r2SCAN+U gives the (001) facet of LTT La₂NiO₄ a surface energy γ of 1.1 J/m^2.